HSE06+SOC predicts that free carriers (electrons) in AlCo₂Ta₂Sb (I4̄2d, No. 122) has a maximum PF/τ at 300 K of 12 ×10¹⁰ W/(m K² s), a maximum PF/τ at 600 K of 31 ×10¹⁰ W/(m K² s) and a maximum PF/τ at 900 K of 57 ×10¹⁰ W/(m K² s). HSE06 predicts that free carriers (electrons) in SmNaTe₂ (R3̄m, No. 166) has a Seebeck coefficient (1e+18 cm⁻³ doping, 300 K) of -507 uV/K, a Seebeck coefficient (1e+19 cm⁻³ doping, 300 K) of -311 uV/K, a Seebeck coefficient (1e+20 cm⁻³ doping, 300 K) of -134 uV/K and a Seebeck coefficient (1e+21 cm⁻³ doping, 300 K) of -36 uV/K. HSE06+SOC gives InHgCuTe₃ (Cm, No. 8) an undoped electrical conductivity over relaxation time along the third principal axis at 300 K of 0.00099 ×10¹⁸ per Ω m s, an undoped electrical conductivity over relaxation time along the third principal axis at 600 K of 0.077 ×10¹⁸ per Ω m s and an undoped electrical conductivity over relaxation time along the third principal axis at 900 K of 0.40 ×10¹⁸ per Ω m s. r²SCAN predicts that SrCu(SO4)2 (P-1) (at 300 K) has an upper cut-off frequency enclosing 50% of the integrated spectral thermal conductivity κ(ω) of 62 cm^-1 and an upper cut-off frequency enclosing 90% of the integrated spectral thermal conductivity κ(ω) of 204 cm^-1.